Calculated properties

RPBE//r2SCAN+rVV10 run on Si(100)-(2×1), with one H on each dimer atom, etch step (*Si)2(*SiH)GeF + HF(g) + H2O(g) → (*Si)(*SiH)GeF2 + *SiH + H2O(g) (HF breaking the Ge-Si back bond, with H2O as the proton's relay; Ge in place of the reacting Si atom), 1.18 nm² cell (remark: r2SCAN+rVV10 missed its lab check on barriers) finished: intrinsic barrier from the adsorbed state = 2.05 eV, ΔETS (relative to the separated reactants) = 1.67 eV, activation energy of the reverse reaction, measured from the adsorbed products = 1.27 eV
RPBE//r2SCAN+rVV10 run on α-cristobalite SiO2(101) terminated by 4.9 non-geminal single silanol groups per nm², reaction O-SiMe2(NMe2)* + H2O2 → O-SiMe(NMe2)(OMe)* + H2O (oxidant's insertion; following O-H* + SiMe2(NMe2)2 → O-SiMe2(NMe2)* + HNMe2; the grafted Si is bonded to one O of the surface), slab model with a 1.63 nm² lateral cell (remark: not checked against measurements; a structure isn't fully relaxed) finished: forward reaction barrier from the adsorbed state = 1.76 eV, energy of the transition state above the separated reactants = 1.58 eV, reverse reaction barrier relative to the adsorbed product state = 5.17 eV